First-principles data

- tetragonal Sr<sub>2</sub>AgZn<sub>4</sub>Si<sub>3</sub> (space group P-4m2, #115): r²SCAN modulus of rigidity 39.2 GPa, Young's modulus (Y) 99.2 GPa, lateral contraction ratio ν 0.27, ρ 5.38 g/cc, bulk modulus B 70.4 GPa, universal anisotropy index A^U 0.08
- tetragonal La<sub>2</sub>Pd<sub>3</sub>AlSi<sub>4</sub> (space group P-4m2, #115): r²SCAN modulus of rigidity 54.1 GPa, Young's modulus (Y) 141 GPa, lateral contraction ratio ν 0.31, ρ 6.61 g/cc, bulk modulus B 121 GPa, universal anisotropy index A^U 0.33
- orthorhombic KBi<sub>2</sub>CuS<sub>4</sub> (space group Cmc2<sub>1</sub>, #36): r²SCAN modulus of rigidity 20.2 GPa, Young's modulus (Y) 49.4 GPa, lateral contraction ratio ν 0.23, ρ 5.41 g/cc, bulk modulus B 27.8 GPa, universal anisotropy index A^U 0.73
- cubic La<sub>3</sub>Pd<sub>6</sub>Cu<sub>2</sub> (space group Im-3m, #229): r²SCAN modulus of rigidity 33.5 GPa, Young's modulus (Y) 89.6 GPa, lateral contraction ratio ν 0.34, ρ 8.91 g/cc, bulk modulus B 90.8 GPa, universal anisotropy index A^U 0.73
- monoclinic NiMnV<sub>2</sub>O<sub>7</sub> (space group C2, #5): r2SCAN+U modulus of rigidity 33.1 GPa, Young's modulus (Y) 90.7 GPa, lateral contraction ratio ν 0.37, ρ 4.05 g/cc, bulk modulus B 113 GPa, universal anisotropy index A^U 0.91
- tetragonal Y<sub>3</sub>V<sub>2</sub>N<sub>6</sub> (space group I4/mmm, #139): r²SCAN modulus of rigidity 101 GPa, Young's modulus (Y) 257 GPa, lateral contraction ratio ν 0.28, ρ 5.60 g/cc, bulk modulus B 191 GPa, universal anisotropy index A^U 0.60
- trigonal SrNiCoF<sub>6</sub> (space group P-31c, #163): r2SCAN+U modulus of rigidity 27.2 GPa, Young's modulus (Y) 73.1 GPa, lateral contraction ratio ν 0.34, ρ 4.17 g/cc, bulk modulus B 75.9 GPa, universal anisotropy index A^U 1.2
- YSc5Mg6 (space group Immm): r²SCAN modulus of rigidity 31.5 GPa, Young's modulus (Y) 78.1 GPa, lateral contraction ratio ν 0.24, ρ 2.64 g/cc, bulk modulus B 50.2 GPa, universal anisotropy index A^U 3.1
- orthorhombic Mn<sub>3</sub>Pt<sub>4</sub>Au (space group Pmmm, #47): r²SCAN modulus of rigidity 80.7 GPa, Young's modulus (Y) 212 GPa, lateral contraction ratio ν 0.31, ρ 15.6 g/cc, bulk modulus B 186 GPa, universal anisotropy index A^U 0.54
- Y3Si3O10F (space group P21/c): r²SCAN modulus of rigidity 60.5 GPa, Young's modulus (Y) 157 GPa, lateral contraction ratio ν 0.30, ρ 4.18 g/cc, bulk modulus B 129 GPa, universal anisotropy index A^U 0.54
- tetragonal Y<sub>2</sub>NiRu (space group P4/mmm, #123): r²SCAN modulus of rigidity 48.5 GPa, Young's modulus (Y) 125 GPa, lateral contraction ratio ν 0.29, ρ 7.20 g/cc, bulk modulus B 100 GPa, universal anisotropy index A^U 0.13
- chalcopyrite TlCuSe<sub>2</sub>: r²SCAN modulus of rigidity 20.0 GPa, Young's modulus (Y) 53.4 GPa, lateral contraction ratio ν 0.34, ρ 6.88 g/cc, bulk modulus B 54.5 GPa, universal anisotropy index A^U 1.2; vs experiment: density 7.11 g/cm³ (chalcopyrite, low-temperature form)
- Mn2Pd3Pt4 (space group C2/m): r²SCAN modulus of rigidity 72.0 GPa, Young's modulus (Y) 193 GPa, lateral contraction ratio ν 0.34, ρ 14.9 g/cc, bulk modulus B 197 GPa, universal anisotropy index A^U 0.74
- tetragonal BaMgZnGe<sub>2</sub> (space group I-4m2, #119): r²SCAN modulus of rigidity 38.6 GPa, Young's modulus (Y) 93.3 GPa, lateral contraction ratio ν 0.21, ρ 5.36 g/cc, bulk modulus B 53.0 GPa, universal anisotropy index A^U 0.24
- SrCaNF (space group R3m): r²SCAN modulus of rigidity 22.0 GPa, Young's modulus (Y) 59.1 GPa, lateral contraction ratio ν 0.34, ρ 3.90 g/cc, bulk modulus B 62.7 GPa, universal anisotropy index A^U 9.5
- Ca2ScRhO6 (space group P21/c): r²SCAN modulus of rigidity 79.7 GPa, Young's modulus (Y) 206 GPa, lateral contraction ratio ν 0.29, ρ 4.57 g/cc, bulk modulus B 167 GPa, universal anisotropy index A^U 0.16
- In11Se16 (space group P-4m2): r2SCAN+rVV10 modulus of rigidity 14.7 GPa, Young's modulus (Y) 39.8 GPa, lateral contraction ratio ν 0.36, ρ 5.77 g/cc, bulk modulus B 46.9 GPa, universal anisotropy index A^U 2.6
- monoclinic C<sub>5</sub>H<sub>7</sub>AgO<sub>2</sub> (space group P2<sub>1</sub>/c, #14): r2SCAN+rVV10 modulus of rigidity 7.6 GPa, Young's modulus (Y) 20.3 GPa, lateral contraction ratio ν 0.33, ρ 2.64 g/cc, bulk modulus B 19.2 GPa, universal anisotropy index A^U 1.1
- monoclinic La<sub>4</sub>N<sub>2</sub>Se<sub>3</sub> (space group C2/m, #12): r2SCAN+rVV10 modulus of rigidity 26.3 GPa, Young's modulus (Y) 67.3 GPa, lateral contraction ratio ν 0.28, ρ 5.96 g/cc, bulk modulus B 43.1 GPa, universal anisotropy index A^U 1.7
- monoclinic SiSeS (space group P2<sub>1</sub>/c, #14): r2SCAN+rVV10 modulus of rigidity 9.4 GPa, Young's modulus (Y) 23.9 GPa, lateral contraction ratio ν 0.27, ρ 3.08 g/cc, bulk modulus B 15.4 GPa, universal anisotropy index A^U 7.1; vs experiment: SiSeS (phase not stated): density 2.67 g/cm³ (orthorhombic, shock-synthesised, X-ray density)
- monoclinic KAuBr<sub>2</sub>Cl<sub>2</sub> (space group C2/c, #15): r2SCAN+rVV10 modulus of rigidity 6.7 GPa, Young's modulus (Y) 17.6 GPa, lateral contraction ratio ν 0.32, ρ 4.54 g/cc, bulk modulus B 16.7 GPa, universal anisotropy index A^U 3.2
- triclinic C<sub>9</sub>H<sub>10</sub>N<sub>4</sub>O<sub>4</sub> (space group P-1, #2): r2SCAN+rVV10 modulus of rigidity 6.6 GPa, Young's modulus (Y) 17.1 GPa, lateral contraction ratio ν 0.30, ρ 1.59 g/cc, bulk modulus B 12.8 GPa, universal anisotropy index A^U 3.7
- monoclinic BaLaAs<sub>2</sub>S<sub>6</sub> (space group P2<sub>1</sub>/c, #14): r2SCAN+rVV10 modulus of rigidity 19.3 GPa, Young's modulus (Y) 48.8 GPa, lateral contraction ratio ν 0.27, ρ 4.17 g/cc, bulk modulus B 32.7 GPa, universal anisotropy index A^U 0.48
- monoclinic Ca<sub>4</sub>Pd<sub>4</sub>Si<sub>3</sub> (space group C2/c, #15): r²SCAN modulus of rigidity 36.9 GPa, Young's modulus (Y) 95.8 GPa, lateral contraction ratio ν 0.30, ρ 5.09 g/cc, bulk modulus B 78.1 GPa, universal anisotropy index A^U 0.39
- tetragonal La<sub>2</sub>CoZnSb (space group P4/mmm, #123): r2SCAN+rVV10 modulus of rigidity 35.9 GPa, Young's modulus (Y) 91.8 GPa, lateral contraction ratio ν 0.28, ρ 6.97 g/cc, bulk modulus B 67.8 GPa, universal anisotropy index A^U 0.48
- trigonal MgFeTeO<sub>6</sub> (space group P312, #149): r2SCAN+U modulus of rigidity 60.2 GPa, Young's modulus (Y) 155 GPa, lateral contraction ratio ν 0.29, ρ 5.08 g/cc, bulk modulus B 115 GPa, universal anisotropy index A^U 0.41
- cubic Ba<sub>12</sub>Ag<sub>6</sub>Sn (space group Im-3, #204): r²SCAN modulus of rigidity 8.6 GPa, Young's modulus (Y) 21.8 GPa, lateral contraction ratio ν 0.27, ρ 5.01 g/cc, bulk modulus B 16.0 GPa, universal anisotropy index A^U 0.18
- orthorhombic NbVMn (space group Imma, #74): r²SCAN modulus of rigidity 84.9 GPa, Young's modulus (Y) 217 GPa, lateral contraction ratio ν 0.28, ρ 7.59 g/cc, bulk modulus B 162 GPa, universal anisotropy index A^U 0.14
- rhombohedral La<sub>2</sub>RhIr<sub>3</sub> (space group R-3m, #166): r²SCAN modulus of rigidity 61.5 GPa, Young's modulus (Y) 165 GPa, lateral contraction ratio ν 0.34, ρ 14 g/cc, bulk modulus B 176 GPa, universal anisotropy index A^U 0.30
- monoclinic Nb<sub>7</sub>S<sub>12</sub> (space group C2/m, #12): r2SCAN+rVV10 modulus of rigidity 32.5 GPa, Young's modulus (Y) 83.7 GPa, lateral contraction ratio ν 0.29, ρ 4.80 g/cc, bulk modulus B 59.4 GPa, universal anisotropy index A^U 6.0
- monoclinic InF<sub>2</sub> (space group C2/m, #12): r²SCAN modulus of rigidity 17.5 GPa, Young's modulus (Y) 46.8 GPa, lateral contraction ratio ν 0.34, ρ 5.71 g/cc, bulk modulus B 39.3 GPa, universal anisotropy index A^U 2.9; vs experiment: InF2 (phase not stated): density 6.01 g/cm³
- tetragonal HfNbZn<sub>2</sub> (space group P4/mmm, #123): r²SCAN modulus of rigidity 62.0 GPa, Young's modulus (Y) 161 GPa, lateral contraction ratio ν 0.30, ρ 9.97 g/cc, bulk modulus B 135 GPa, universal anisotropy index A^U 1.3